| Compound | Space group | System | Functional | Remark | Result |
|---|---|---|---|---|---|
| strontium titanium zirconium oxide (Sr3Ti2ZrO9) | P-3m1, no. 164 | +2.4% (0001) biaxial strain, out-of-plane dimension fixed | r²SCAN | - | mean nearest-neighbour (NN) spacing 2.152 Å; smallest first-neighbour distance of titanium 1.969 Å; largest Ti–ligand distance in the first coordination shell 2.010 Å |
| yttrium palladium arsenide (YPd2As2) | P-3m1, no. 164 | - | HSE | - | lowest zone-centre optic mode frequency (negative when imaginary) 88.12 cm⁻¹ |
| NbIrSi | F-43m | - | TASK | doubtful | hole effective mass mh* harmonically averaged over directions 0.635 m₀ |
| LiCdGaTe3 | Cm | - | r²SCAN | - | V/N 31.6 Å^3/atom |
| gold gallium selenide (AuGaSe2) | P42/m, no. 84 | -1% isotropic strain within the (110) plane | SCAN0 | - | theoretical direct band gap 4.738 eV |
| Ti4Co3Cu | Pmmm | +4.5% shear strain between [100] and [010] | LDA | - | net magnetization 0.00 μB/atom |
| Ba2BiSbO5 | P21, no. 4 | - | LDA | - | enthalpy of formation -2.34 eV per atom |
| magnesium silver indium telluride (Mg2AgInTe4) | I-42m, no. 121 | - | GGA-PBEsol | - | lowest zone-centre optic mode frequency (negative when imaginary) 36.78 cm⁻¹ |